Calculated properties

| Compound | Symmetry | Case | Theory | Theoretical E_LUMO − E_HOMO [eV] |
|---|---|---|---|---|
| InGa₅Al₂As₈ | R3m | Pb dopant on an Al site (site 1 of 2), site fraction 1/6 | r2SCAN+rVV10 | 0.000 |